{"compound": "TiN(100), initially bare, with N swapped for 2 O at 1.4 nm⁻²", "system": "recoil ejection of TiO2 from the surface, one trajectory at a recoil energy of 13.15 eV, collective outward-normal kick to TiO2 including bridging ligands, 4 Ti-N and 4 O-Ti surface bonds, Ti 1.65 Å below the highest atom, 0.71 nm² cell, 0 K", "method": "r2SCAN molecular dynamics", "rise of the TiO2 (at 9.37 fs) [Å]": 0.520, "rise of the TiO2 (at 19.65 fs) [Å]": 1.04, "rise of the TiO2 (at 31.22 fs) [Å]": 1.55, "rise of the TiO2 (at 44.32 fs) [Å]": 2.04, "rise of the TiO2 (at 59.04 fs) [Å]": 2.52, "rise of the TiO2 (at 77.97 fs) [Å]": 3.05}